DFT results

Al$_2$As$_3$Ga$_3$Sb$_2$ (space group R3m) by GGA-PBE => mean atomic volume 26.4 Å3/atom
O$_6$ScSn$_2$Ta (space group Pmm2), in the unit cell of ScPb$_2$TaO$_6$ by GGA-PBE => orientationally averaged effective hole mass (harmonic average) 0.533 m_0